formula  case  method  remark  result
a free-standing (001) film of 6 cation layers cut from antipolar orthorhombic (Pbca) ZrO2  indexed on a 10.1 × 5.3 × 5.1 Å cell, bare, doped with 1 Ti for Zr per 53 Å² cell, dopants in the middle layers  r2SCAN+rVV10  not checked against measurements  dopant formation energy with rutile TiO2 as source and monoclinic ZrO2 as sink 0.500 eV per Ti; magnitude of the doping-induced change in the vacuum-level step 0.03 eV
slab model of the antipolar orthorhombic Pbca HfO2 (001) surface (free-standing, 6 cation layers)  indexed on a 10.0 × 5.2 × 5.0 Å cell, bare, doped with 1 Ti for Hf per 52 Å² cell, dopants in the middle layers  PBEsol on r2SCAN+rVV10 geometries  not checked against measurements  dopant formation energy with rutile TiO2 as source and monoclinic HfO2 as sink 0.287 eV per Ti; magnitude of the doping-induced change in the vacuum-level step 0.19 eV